Simulation summary

CsTi2Cl7 (P21/m) by r²SCAN+U+rVV10 shifted to the HSE06 gap => n(0) 1.85, optical dielectric constant 3.43, refractive index at 589 nm 1.91, long-wavelength birefringence 0.101, birefringence Δn at 589 nm 0.133, Vd 18